Task: estimate the DFT (PBEsol) result for half-Heusler MgCuBi in F-43m.
Answer: average DOS within approximately ±0.2 eV of the Fermi level 0.190 states/eV per atom and ⟨vF⟩ 7.834 10⁵ m/s

Q: What does DFT (r2SCAN) give for a freestanding sheet of ordered Zr0.5Ti0.5Se2 in P2/m, no. 10 (3 layers thick) (remark: doubtful)?
A: The average DOS within approximately ±0.2 eV of the Fermi level is 0.107 states/eV per atom.

Task: estimate the DFT-LDA result for the (010) eta2-AlCu surface (slab thickness = 4.0 Å).
Answer: average DOS within approximately ±0.2 eV of the Fermi level 0.424 states/eV per atom

Task: estimate the DFT (PBEsol) result for the (110) surface of Ta2V in I4/mmm (11.2 Å film).
Answer: average DOS within approximately ±0.2 eV of the Fermi level 1.392 states/eV per atom

Task: estimate the DFT (PBEsol) result for the (110) B2 CoFe surface (slab thickness = 9.9 Å).
Answer: average DOS within approximately ±0.2 eV of the Fermi level 0.685 states/eV per atom and largest on-site spin moment 2.829 μB

Task: estimate the DFT (PBE) result for BaCuInH6 in F-43m, no. 216.
Answer: average DOS within approximately ±0.2 eV of the Fermi level 0.130 states/eV per atom

Q: What does AM05 give for the (100) HfCoNiSi2 surface in I-4m2, no. 119 (slab thickness = 3.7 Å) (remark: doubtful: the cells may differ in a second way, such as a distortion that only some of them made, so their differences needn't come from the stated change)?
A: The average DOS within approximately ±0.2 eV of the Fermi level is 0.563 states/eV per atom.

Q: What does DFT-LDA give for the (10-10) C14 Laves phase Be2Cr surface (slab thickness = 7.3 Å) (remark: doubtful)?
A: The average DOS within approximately ±0.2 eV of the Fermi level is 0.639 states/eV per atom.

Task: estimate the DFT (PBEsol) result for the (100) WTiO4 surface in Cmmm, no. 65 (slab thickness = 13.3 Å).
Answer: average DOS within approximately ±0.2 eV of the Fermi level 0.492 states/eV per atom

Task: estimate the DFT (PBE) result for a slab cut parallel to the (110) plane of Li2AgCd (~9 Å thick).
Answer: average DOS within approximately ±0.2 eV of the Fermi level 0.535 states/eV per atom

Task: estimate the DFT (r2SCAN) result for the (110) surface of ZrTiGe2Si2 in F222 (4.4 Å film).
Answer: average DOS within approximately ±0.2 eV of the Fermi level 0.428 states/eV per atom

Q: What does r²SCAN+SOC give for the (010) Sn2PbSi surface in P2_1/m, no. 11 (slab thickness = 8.9 Å)?
A: The average DOS within approximately ±0.2 eV of the Fermi level is 0.307 states/eV per atom.

Task: estimate the DFT (PBE) result for a slab cut parallel to the (10-10) plane of Sc2Pb (about 9 Å thick, with hafnium in place of the outermost scandium).
Answer: average DOS within approximately ±0.2 eV of the Fermi level 1.560 states/eV per atom

Q: What does DFT (PBE) give for the (100) Ag2GeO3 surface in Pmmn, no. 59 (slab thickness = 4.6 Å)?
A: The average DOS within approximately ±0.2 eV of the Fermi level is 0.471 states/eV per atom.

Q: What does DFT (PBEsol) give for the (010) FeCoB2 surface in Pmc2_1, no. 26 (slab thickness = 11.7 Å)?
A: The average DOS within approximately ±0.2 eV of the Fermi level is 0.726 states/eV per atom, the near-EF spin polarization is -39.69 % and the largest on-site spin moment is 2.000 μB.

Q: What does DFT (r2SCAN) give for the (010) ordered PdGe0.5Si0.5 surface in P2_1/m, no. 11 (slab thickness = 5.2 Å) (remark: doubtful)?
A: The average DOS within approximately ±0.2 eV of the Fermi level is 0.403 states/eV per atom.

Task: estimate the DFT (PBEsol) result for the (001) orthorhombic Co2P surface (slab thickness = 13.1 Å).
Answer: average DOS within approximately ±0.2 eV of the Fermi level 1.188 states/eV per atom

Q: What does revPBE give for a slab cut parallel to the (110) plane of Li2GaPTe (roughly 10 angstroms thick, using the ordered phase's crystallographic axes)?
A: The average DOS within approximately ±0.2 eV of the Fermi level is 0.241 states/eV per atom.

Q: What does DFT (PBEsol) give for the (010) RuAl2N3 surface in Pmmn, no. 59 (slab thickness = 6.2 Å)?
A: The average DOS within approximately ±0.2 eV of the Fermi level is 0.564 states/eV per atom.

Q: What does PW91 give for the (101) surface of CoNiSi4 in P4/mmm (9.3 Å film)?
A: The average DOS within approximately ±0.2 eV of the Fermi level is 0.231 states/eV per atom.

Q: What does BLYP give for the (11-20) AlB2-type ScB2 surface (slab thickness = 10.9 Å)?
A: The average DOS within approximately ±0.2 eV of the Fermi level is 0.383 states/eV per atom.

Task: estimate the DFT (r2SCAN) result for a slab cut parallel to the (11-20) plane of Ta2C (about 8 Å thick, with hafnium in place of the outermost tantalum).
Answer: average DOS within approximately ±0.2 eV of the Fermi level 0.824 states/eV per atom

Q: What does DFT (PBEsol) give for the (010) ZnAsS surface in Pnma, no. 62 (slab thickness = 5.5 Å)?
A: The average DOS within approximately ±0.2 eV of the Fermi level is 0.366 states/eV per atom.

Task: estimate the DFT-LDA result for CoTe2 in Pnnm, no. 58.
Answer: average DOS within approximately ±0.2 eV of the Fermi level 0.841 states/eV per atom

Task: estimate the RPBE result for a slab cut parallel to the (001) plane of Ta2WSi6 (film thickness ca. 13 Å, {0001} surface in the underlying hexagonal setting, Hf substitution at the outermost Ta positions).
Answer: average DOS within approximately ±0.2 eV of the Fermi level 0.432 states/eV per atom

Task: estimate the DFT (r2SCAN) result for the (100) TiTaSi4 surface in C2/m, no. 12 (slab thickness = 13.6 Å).
Answer: average DOS within approximately ±0.2 eV of the Fermi level 0.551 states/eV per atom

Q: What does DFT (PBE) give for a slab cut parallel to the (100) plane of ordered Zr0.5Ti0.5Si (thickness ≈ 10 Å, indices referred to the ordered cell, Nb substituted for the outermost Zr)?
A: The average DOS within approximately ±0.2 eV of the Fermi level is 0.537 states/eV per atom.

Q: What does DFT (PBE) give for the (111) fluorite-type CoSi2 surface (slab thickness = 18.4 Å)?
A: The average DOS within approximately ±0.2 eV of the Fermi level is 0.470 states/eV per atom.

Task: estimate the DFT (PBEsol) result for a freestanding sheet of ordered HfTe0.5Se1.5 in P-3m1, no. 164 (layer number N = 1) (remark: doubtful).
Answer: average DOS within approximately ±0.2 eV of the Fermi level 0.110 states/eV per atom

Q: What does DFT (PBE) give for the (001) pyrite-type AuSb2 surface (slab thickness = 6.8 Å) (remark: doubtful: the cells may differ in a second way, such as a distortion that only some of them made, so their differences needn't come from the stated change)?
A: The average DOS within approximately ±0.2 eV of the Fermi level is 0.653 states/eV per atom.

Task: estimate the DFT (PBEsol) result for TiV3Al2C2 in P3m1, no. 156.
Answer: average DOS within approximately ±0.2 eV of the Fermi level 0.485 states/eV per atom, isotropic shear modulus μ (Hill approximation) 134.1 GPa, isotropic Young's modulus in the Voigt–Reuss–Hill (VRH) scheme 320.1 GPa, c11 345.6 GPa, c12 81.49 GPa and c13 96.41 GPa

Q: What does DFT (PBEsol) give for the (010) surface of IrAgTe4 in P21/c (13.2 Å film)?
A: The average DOS within approximately ±0.2 eV of the Fermi level is 0.352 states/eV per atom.